1. Ge2SiN4 [Pm]: PET-OMAD-S (machine-learned potential) cell volume per atom 11.7 Å³ per atom
2. Fe3Co3PdPt2Ni3 [Pm]: r2SCAN meta-GGA (remark: doubtful: it includes the strain energy of another functional's geometry) E_f -0.08 eV per atom
3. NbMoWReS8 [Pmm2]: PET-MAD-S 1.6 (machine-learned potential) (remark: doubtful: it includes the strain energy of another functional's geometry) E_mix (ref. NbW2ReS8 and NbMo2ReS8, both Pmm2) -0.879 meV/atom
4. TaSi2 [P3212], Ge substituting for Si, 1 in 18: r2SCAN meta-GGA DOS near E_F (about ±0.4 eV) 0.286 states/eV per atom
5. zinc-blende boron phosphide (110), 9.6 Å slab: PBEsol+D3 (remark: doubtful: it includes the strain energy of another functional's geometry) surface energy γ 2.47 J/m2
6. CoAuGe2 [Pmn21], (100) surface, 5.5 Å film: DFT (PBE) DOS near E_F (about ±0.2 eV) 0.595 states/eV per atom
7. TiMoWNiGe8 [Pm]: vdW-DF cell volume per atom 17.5 Å³ per atom
8. Hf2ZrSi3N8 [P1]: DFT (PBE) (remark: doubtful: it includes the strain energy of another functional's geometry) E_f -1.20 eV per atom
9. Ga2TeSe [P63mc], sheet, 2 layers: DFT-LDA energy of cleavage 0.16 J/m2
10. CoNiGe2 [Pmc21], (010) surface, 11.9 Å film: DFT (PBE) average nearest-neighbor distance 2.330 Å, separation of the film's two opposite outermost atomic planes 10.49 Å, shortest interatomic distance 2.294 Å
11. CuAgAl2Se4 [I-4]: PET-MAD-S 1.6+D3(BJ) (machine-learned potential) E_f -0.72 eV per atom
12. CdMgZnO3 [Cm]: DFT (PBE) cell volume per atom 13.7 Å³ per atom
13. Ag3Zn [Pm-3m], (111) surface, 9.2 Å film: DFT (PBE) (remark: doubtful: it includes the strain energy of another functional's geometry) surface energy γ 0.71 J/m2
14. In4AlP3As2 [R3m], Zn replacing In (site 4 of 4), dopant: Zn, 6.25%: DFT (PBEsol) (remark: doubtful) total magnetization of the cell 0.002 μ_B, maximum spin magnetic moment on a single atom 0.000 μ_B
15. In3GaSe4 [Pm]: MACE-MPA-0+D3(BJ) (machine-learned potential) (remark: without LO-TO splitting) top zone-centre optical mode 252 1/cm
16. HfTiN2 [P4/mmm], C substituting for N (next to 4 Hf and 2 Ti), under +2% of biaxial strain in the (001) plane, 1 in 16: DFT (PBEsol) energy of substitution 1.66 eV
17. ZnO [P42/mnm]: DFT (PBEsol) unit-cell edge length a 5.528 Å, c 3.248 Å
18. Zr3O [R-3c], C replacing O, 1 out of 8: DFT (PBE) energy of substitution 3.77 eV
19. MoPt2, (001) film, about 12 Å thick: DFT (PBEsol) DOS near E_F (about ±0.2 eV) 0.834 states/eV per atom
20. B2 CoAl [Pm-3m], (110) surface, 8.1 Å film: DFT (PBEsol) (remark: doubtful: it includes the strain energy of another functional's geometry) surface energy γ 2.46 J/m2
21. Al5As4Sb [R3m], Ge replacing Al (site 1 of 5), 1 out of 20: PET-OMat-S (machine-learned potential) energy of substitution 1.25 eV
22. WHfMo2Se8 [Pmm2]: PBE+D3(BJ) D_calc 7.968 g cm⁻³, average nearest-neighbor distance 2.552 Å, unit-cell edge length a 3.349 Å, lattice parameter b 12.66 Å, c 5.830 Å, average distance from Mo to its 6 nearest neighbors 2.547 Å
23. Nb2VCN2 (110) [I4/mmm], 6.5 Å slab: r2SCAN meta-GGA surface energy γ 1.52 J/m2
24. LiGaSiO4 [C2/m], neutral H in an interstitial position, 28-site supercell: r2SCAN meta-GGA maximum host-atom displacement 0.475 Å
25. YCoGa5 [P4/mmm], neutral antisite Ga on the Co sublattice, 28-site supercell: DFT (PBE) DOS near E_F (about ±0.4 eV) 0.391 states/eV per atom
26. sederholmite (nickel selenide), (10-10) surface plane, 9.5 Å slab: DFT (PBEsol) theoretical energy band gap 0.00 eV
27. WSiC2 [P3m1], neutral C-on-W antisite (site 2 of 2), 32-atom cell, from the pure elements: DFT-LDA (remark: doubtful: it includes the strain energy of another functional's geometry) formation enthalpy 2.53 eV
28. Bi2Sb2SeS3Te2 [Pm]: PBE+D3(BJ) cell volume per atom 27.7 Å³ per atom
29. europium monoxide [Fm-3m]: r2SCAN meta-GGA (remark: doubtful) DOS near E_F (about ±0.4 eV) 0.630 states/eV per atom, spin polarization near the Fermi level 83.00 %
30. TaW [Cmmm], neutral Ta-site vacancy, 32-site supercell: DFT (PBE) DOS near E_F (about ±0.4 eV) 0.740 states/eV per atom
31. Ag3Cu3Sn2 [Pmm2], Pd replacing Ag (site 2 of 2), biaxially strained by -0.75% in the ordered crystal's own (100) plane, 1 out of 12: DFT-LDA unit-cell edge length a 4.466 Å, lattice parameter b 5.672 Å, c 4.853 Å, average distance from the dopant site to its 12 nearest neighbors 2.765 Å, ΔV/V (per-atom volumes) -0.378 %
32. Be3La2As4 [P-6m2]: PET-MAD-S 1.6 (machine-learned potential) elastic stiffness c44 17.56 GPa, highest zone-center phonon frequency of the computed cell 638.6 1/cm